DFT results

Calculations on the (001) surface of FeCoNi (P2/m) (12.2 Å film) with MACE-MPA-0 (machine-learned potential) yield a surface energy of 2.3 J/m².
With PET-OMAD-S (machine-learned potential), we obtain for the (001) surface of C54 TiGe2 (Fddd) (6.6 Å film) a surface energy of 1.7 J/m².